PBEsol run on Pd2PtGe4 (space group P-1) finished: volume per atom = 16.8 Å³/atom
r2SCAN run on Zr3PbSr2F18 (space group Immm) finished: volume per atom = 22.0 Å³/atom
BEEF-vdW run on BiCoLa4Sb (space group Amm2) finished: volume per atom = 30.9 Å³/atom
Hartree-Fock run on AlInCu2Te4 (space group I-42m) finished: volume per atom = 33.0 Å³/atom